Computed values

compound & system & theory & remark & result \\
\hline
amorphous In-Ga-Zn oxide (In:Ga:Zn = 2:1:1) & O atom (neighbours Zn at 1.89 Å (which has 3 O), Zn at 2.01 Å (4 O), In at 2.11 Å (5 O), In at 2.27 Å (6 O); 2.7 Å from the defect) at an O vacancy (charge +1; the missing O was bonded to 2 In and 2 Zn; nearest metals Zn at 2.2 Å, In at 2.2 Å, In at 2.3 Å, Zn at 2.5 Å and Zn at 3.5 Å) & LAK on r2SCAN geometries & a learned potential made the glass; it may ionize in a larger cell; this form is never the stable one in HSE06 & net s spin on the atom (in its PAW sphere) 0.006 electrons; net p spin on the atom (in its PAW sphere) 0.037 electrons \\
a-Ga-Zn-O (cation ratio Ga:Zn = 1:2) & Zn atom (neighbours O at 1.87, 1.91 and 1.92 Å; nearest metal Ga at 2.84 Å; 2.53 Å from the defect) at an O vacancy holding one H (charge 0; as H on metal; the missing O was bonded to 2 Ga and 1 Zn; nearest metals Zn at 1.9 Å, Ga at 2.0 Å, Ga at 2.0 Å, Zn at 2.5 Å and Ga at 3.3 Å) & HSE06 on r2SCAN geometries & a learned potential made the glass; it may ionize in a larger cell; this form is never the stable one in HSE06 & net s spin on the atom (in its PAW sphere) 0.013 electrons; net p spin on the atom (in its PAW sphere) 0.030 electrons; net d spin on the atom (in its PAW sphere) 0.013 electrons \\
amorphous 1:2:1 indium-gallium-zinc oxide & O atom (neighbours Zn at 1.93 Å (which has 5 O), Zn at 1.99 Å (4 O), Zn at 2.02 Å (4 O), In at 2.22 Å (4 O); 2.91 Å from the defect) at an O vacancy holding one H (charge 0; as H on metal; the missing O was bonded to 1 In, 2 Ga and 1 Zn; nearest metals Ga at 1.7 Å, In at 1.8 Å, Ga at 2.1 Å, Zn at 2.6 Å and Zn at 3.6 Å) & HSE06 on r2SCAN geometries & a learned potential made the glass; this form is never the stable one in HSE06 & net s spin on the atom (in its PAW sphere) 0.005 electrons; net p spin on the atom (in its PAW sphere) 0.047 electrons \\
amorphous In-Ga-Zn oxide (In:Ga:Zn = 3:1:1) & O atom (neighbours Ga at 1.96 Å (which has 3 O), In at 2.15 Å (4 O), In at 2.23 Å (5 O), In at 2.35 Å (6 O); 2.56 Å from the defect) at an O vacancy holding one H (charge 0; as H on metal; the missing O was bonded to 3 In and 1 Ga; nearest metals Ga at 1.6 Å, In at 2.3 Å, In at 2.5 Å, In at 3.6 Å and Ga at 3.8 Å) & LAK on r2SCAN geometries & a learned potential made the glass; it may ionize in a larger cell; this form is never the stable one in HSE06 & net s spin on the atom (in its PAW sphere) 0.013 electrons; net p spin on the atom (in its PAW sphere) 0.064 electrons \\
a-In-Zn-O (cation ratio In:Zn = 1:5) & In atom (neighbours O at 2.10, 2.10, 2.11, 2.14 and 2.16 Å; nearest metal Zn at 2.94 Å; 4.99 Å from the defect) at an O vacancy (charge +1; the missing O was bonded to 2 In and 2 Zn; nearest metals In at 2.0 Å, Zn at 2.1 Å, In at 2.5 Å, Zn at 2.6 Å and Zn at 3.4 Å) & LAK on r2SCAN geometries & a learned potential made the glass; it may ionize in a larger cell; this form is never the stable one in HSE06 & net s spin on the atom (in its PAW sphere) 0.004 electrons; net p spin on the atom (in its PAW sphere) 0.004 electrons; net d spin on the atom (in its PAW sphere) 0.001 electrons \\
a-In-Ga-O (cation ratio In:Ga = 1:2) & O atom (neighbours Ga at 1.87 Å (which has 4 O), Ga at 1.91 Å (4 O), Ga at 1.98 Å (4 O); H at 2.28 Å; 2.28 Å from the defect) at interstitial H (charge 0; as H on metal; nearest metals Ga at 2.1 Å, Ga at 2.5 Å, In at 2.5 Å, Ga at 2.6 Å and Ga at 3.1 Å) & r2SCAN & a learned potential made the glass; this form is never the stable one in HSE06 & net s spin on the atom (in its PAW sphere) 0.004 electrons; net p spin on the atom (in its PAW sphere) 0.061 electrons \\
amorphous 3:1:2 indium-gallium-zinc oxide & In atom (neighbours O at 2.11, 2.12, 2.16, 2.19, 2.21 and 2.24 Å; nearest metal In at 3.13 Å; 4.6 Å from the defect) at an O vacancy (charge +1; the missing O was bonded to 2 In and 1 Ga; nearest metals Ga at 1.7 Å, In at 2.2 Å, In at 2.4 Å, Ga at 3.2 Å and Zn at 3.4 Å) & r2SCAN & a learned potential made the glass; it may ionize in a larger cell; this form is never the stable one in HSE06 & net s spin on the atom (in its PAW sphere) 0.002 electrons; net p spin on the atom (in its PAW sphere) 0.002 electrons; net d spin on the atom (in its PAW sphere) 0.002 electrons \\
InGaZnO4 (amorphous) & In atom (neighbours O at 2.11, 2.14, 2.16, 2.20 and 2.27 Å; nearest metal In at 3.22 Å; 4.95 Å from the defect) at an O vacancy (charge +1; the missing O was bonded to 1 In, 1 Ga and 2 Zn; nearest metals Ga at 1.9 Å, Zn at 2.2 Å, Zn at 2.3 Å, In at 2.4 Å and Zn at 3.3 Å) & HSE06 on r2SCAN geometries & a learned potential made the glass; it may ionize in a larger cell; this form is never the stable one in HSE06 & net s spin on the atom (in its PAW sphere) 0.006 electrons; net p spin on the atom (in its PAW sphere) 0.002 electrons; net d spin on the atom (in its PAW sphere) 0.000 electrons \\
In2O3 (amorphous) & O atom (neighbours In at 2.05 Å (which has 4 O), In at 2.16 Å (6 O), In at 2.16 Å (5 O); 3.52 Å from the defect) at an O vacancy (charge +1; the missing O was bonded to 4 In; nearest metals In at 1.9 Å, In at 2.2 Å, In at 2.3 Å, In at 2.6 Å and In at 3.6 Å) & LAK on r2SCAN geometries & a learned potential made the glass; it may ionize in a larger cell; this form is never the stable one in HSE06 & net s spin on the atom (in its PAW sphere) 0.002 electrons; net p spin on the atom (in its PAW sphere) 0.044 electrons \\
a-Ga-Zn-O (cation ratio Ga:Zn = 1:1) & Zn atom (neighbours O at 1.91, 2.00, 2.06 and 2.09 Å; nearest metal Zn at 2.66 Å; 4.35 Å from the defect) at an O vacancy (charge +1; the missing O was bonded to 2 Ga and 2 Zn; nearest metals Ga at 1.7 Å, Zn at 2.0 Å, Ga at 2.5 Å, Zn at 2.7 Å and Zn at 2.9 Å) & HSE06 on r2SCAN geometries & a learned potential made the glass; this form is never the stable one in HSE06 & net s spin on the atom (in its PAW sphere) 0.002 electrons; net p spin on the atom (in its PAW sphere) 0.001 electrons; net d spin on the atom (in its PAW sphere) 0.000 electrons \\
amorphous In-Ga oxide (In:Ga = 1:5) & O atom (neighbours Ga at 1.86 Å (which has 3 O), Ga at 1.90 Å (4 O), Ga at 1.92 Å (4 O); 2.14 Å from the defect) at an O vacancy (charge +1; the missing O was bonded to 1 In and 2 Ga; nearest metals Ga at 1.7 Å, In at 1.9 Å, Ga at 2.3 Å, Ga at 3.2 Å and Ga at 3.4 Å) & LAK on r2SCAN geometries & a learned potential made the glass; this form is never the stable one in HSE06 & net s spin on the atom (in its PAW sphere) 0.008 electrons; net p spin on the atom (in its PAW sphere) 0.062 electrons \\
amorphous 1:3:6 indium-gallium-zinc oxide & Zn atom (neighbours O at 1.87, 1.96 and 1.98 Å; nearest metal Zn at 2.86 Å; 1.7 Å from the defect) with the most spin in its sphere at an O vacancy (charge +1; the missing O was bonded to 1 Ga and 3 Zn; nearest metals Zn at 1.7 Å, Zn at 1.9 Å, Zn at 2.2 Å, Zn at 2.9 Å and Ga at 2.9 Å) & HSE06 on r2SCAN geometries & a learned potential made the glass; this form is never the stable one in HSE06 & net s spin on the atom (in its PAW sphere) 0.040 electrons; net p spin on the atom (in its PAW sphere) 0.044 electrons; net d spin on the atom (in its PAW sphere) 0.007 electrons \\
amorphous 2:1:3 indium-gallium-zinc oxide & In atom (neighbours O at 2.10, 2.12, 2.17, 2.23, 2.26 and 2.35 Å; nearest metal In at 3.21 Å; 3.12 Å from the defect) at interstitial H (charge 0; as H on metal; nearest metals Zn at 1.8 Å, Zn at 1.9 Å, Zn at 2.6 Å, Ga at 2.6 Å and Zn at 3.0 Å) & HSE06 on r2SCAN geometries & a learned potential made the glass; the structure isn't a minimum in HSE06; this form is never the stable one in HSE06 & net s spin on the atom (in its PAW sphere) -0.001 electrons; net p spin on the atom (in its PAW sphere) -0.001 electrons; net d spin on the atom (in its PAW sphere) 0.000 electrons \\
a-Ga-Zn-O (cation ratio Ga:Zn = 1:5) & Ga atom (neighbours O at 1.81, 1.83, 1.88 and 1.92 Å; nearest metal Zn at 3.16 Å; 4.95 Å from the defect) at an O vacancy (charge +1; the missing O was bonded to 1 Ga and 3 Zn; nearest metals Zn at 1.4 Å, Zn at 2.1 Å, Zn at 2.2 Å, Ga at 2.3 Å and Zn at 3.4 Å) & LAK on r2SCAN geometries & a learned potential made the glass; this form is never the stable one in HSE06 & net s spin on the atom (in its PAW sphere) 0.002 electrons; net p spin on the atom (in its PAW sphere) 0.003 electrons; net d spin on the atom (in its PAW sphere) 0.001 electrons \\
amorphous 1:3:2 indium-gallium-zinc oxide & Ga atom (neighbours O at 1.82, 1.84, 1.84 and 1.86 Å; nearest metal Zn at 2.99 Å; 4.45 Å from the defect) at an O vacancy (charge +1; the missing O was bonded to 2 Ga and 2 Zn; nearest metals Zn at 1.4 Å, Ga at 1.8 Å, Zn at 2.3 Å, Ga at 2.3 Å and Ga at 3.4 Å) & HSE06 on r2SCAN geometries & a learned potential made the glass; this form is never the stable one in HSE06 & net s spin on the atom (in its PAW sphere) 0.002 electrons; net p spin on the atom (in its PAW sphere) 0.003 electrons; net d spin on the atom (in its PAW sphere) 0.001 electrons \\
a-In-Zn-O (cation ratio In:Zn = 1:1) & In atom (neighbours O at 2.15, 2.19, 2.20, 2.21, 2.21 and 2.29 Å; nearest metal Zn at 2.98 Å; 5.6 Å from the defect) at an O vacancy (charge +1; the missing O was bonded to 2 In and 1 Zn; nearest metals In at 2.0 Å, Zn at 2.1 Å, In at 2.3 Å, In at 3.1 Å and Zn at 3.8 Å) & r2SCAN & a learned potential made the glass; it may ionize in a larger cell; this form is never the stable one in HSE06 & net s spin on the atom (in its PAW sphere) 0.002 electrons; net p spin on the atom (in its PAW sphere) 0.001 electrons; net d spin on the atom (in its PAW sphere) 0.001 electrons \\